DFT results

At the HSE06 level, the Hf–Si complex (Hf_Al–Si_Al) in AlN (charge +1, spin 1/2, about C1 symmetry, nucleus: Al with 4 N at 1.87 to 1.90 Å, 3.03 Å from the atom with the most spin) (remark: sensitive to the k-mesh; the isotropic part lacks core polarization) shows a ²⁷Al Fermi contact coupling A_iso of 38.1 MHz and a b(²⁷Al) = (A_∥ − A_iso)/2 of -0.34 MHz.